Calculated properties

MnPt$_{4}$Ga$_{2}$ (Ibam, #72); r²SCAN; maximum local magnetic moment 3.92 μ_B; J$_{s}$ 0.00 T; Fermi-level spin polarization magnitude 0.00 %; FM stabilisation energy against the most favourable competing order -70 meV per magnetic atom
C40 niobium disilicide, (10$\bar{1}$3) slab; r²SCAN; E$_{surf}$ 2.35 J/m^2
LuCuSeS (P3m1, #156); GGA-PBEsol; bulk modulus B 82 GPa
BaLaGaHfO$_{6}$ (R3, #146), (01$\bar{1}$5) slab; r²SCAN; E$_{surf}$ 1.09 J/m^2
Li$_{4}$Al$_{3}$Sb$_{2}$Te$_{2}$I$_{3}$ (I$\bar{4}$m2, #119); r2SCAN+rVV10; formation energy from the elements -0.88 eV atom⁻¹
LiLa$_{2}$S$_{3}$ (P$\bar{3}$m1, #164); r²SCAN; net magnetization 0.00 μB/atom
Y$_{7}$Sc$_{4}$ReN$_{12}$ (P3m1, #156); r2SCANh (remark: the magnetic order is undecided); maximum local magnetic moment 1.18 μ_B; J$_{s}$ 0.07 T; FM stabilisation energy against the most favourable competing order -4 meV per magnetic atom
Mg15ZnO16 (F-43m), (111) surface; r²SCAN (remark: perhaps lowered by a distortion); E$_{surf}$ 1.52 J/m^2
Hg$_{2}$Cd$_{2}$TeSe$_{3}$ (C2, #5); r2SCAN+rVV10; mass density 6.83 g cm⁻³; energy relative to the most stable decomposition products 35 meV per atom; energy of cohesion 2.26 eV atom⁻¹
Ca$_{3}$Be$_{4}$P$_{4}$F$_{2}$ (I4/mmm, #139); r²SCAN; theoretical minimum direct band gap 1.26 eV
η-AuSn$_{4}$ (Ccce, #68); r²SCAN; bulk modulus B 61 GPa
KNi$_{5}$InN$_{2}$ (P4/mmm, #123); r²SCAN; net magnetization 0.00 μB/atom